We ran HSE06+D3(BJ) on P₂Te₃ (space group #12) (remark: doubtful: the gap is so narrow that the bands may be inverted) and found that its electron effective mass is 0.17 electron masses.

We ran EV93 on CsRb₃HFBr₂ (space group #6) and found that its electron effective mass is 0.77 electron masses.

When Na₂TaBiO₆ (space group #225) is calculated with MS1, the electron effective mass is 0.26 electron masses.

We ran PBEsol on SrAgTeCl (space group #129) and found that its electron effective mass is 0.21 electron masses.

When NaGaPbO4 (space group I-4) is calculated with PBEsol, the electron effective mass is 0.41 electron masses.

When Hf₂SnPtSe₈ (space group #156) is calculated with r2SCAN, the electron effective mass is 0.47 electron masses.

We ran TASK on ScAgS₂ (space group #166) and found that its electron effective mass is 0.46 electron masses.

We ran r²SCAN+D3(BJ) on Mg₂Al₂Se₃Te₂ (space group #164) and found that its electron effective mass is 0.32 electron masses.

When BaSrLu₂Se₆ (space group #8) is calculated with r2SCAN (remark: doubtful), the electron effective mass is 1.79 electron masses.

We ran MS-PBEl on Zn2AsN3 (space group Cmc21) and found that its electron effective mass is 0.16 electron masses.

When Mo₃S₃Se₂Te (space group #8) is calculated with r²SCAN+D3(BJ) (remark: doubtful), the electron effective mass is 0.66 electron masses.

We ran HSE06 on Rb₂LiIrBr₆ (space group #164) and found that its electron effective mass is 0.97 electron masses.

When B₂NP (space group #115) is calculated with r2SCAN, the electron effective mass is 0.32 electron masses.

We ran LDA+SOC on CdHfN₂ (space group #156) and found that its electron effective mass is 0.21 electron masses.

When rock-salt SrO (space group Fm-3m) is calculated with r2SCAN, the electron effective mass is 0.51 electron masses. In experiments on SrO (Fm-3m), the electron mass is 0.77 m_e (polaron, Hall mobility).

When CsLuTeSe (space group #160) is calculated with r²SCAN+D3(BJ)-ATM, the electron effective mass is 0.45 electron masses.